Simulation summary

Calculations on F interstitial in an a-HfO$_2$/a-SiO$_2$ stack sandwiched between TiN(001) electrodes, with an excess of 1.7 O atoms per nm² (11.1 Å from the electrode's outer plane at interface 1 (with the amorphous HfO2) and 1.1 Å from the boundary between the oxides, in the amorphous HfO2, 8.6×10¹³ per cm²) with DFT-r2SCAN (remark: one site in one model; the charge is unsure) yield a charge state q(E$_F$ = E$_F$,electrode) of -1 e.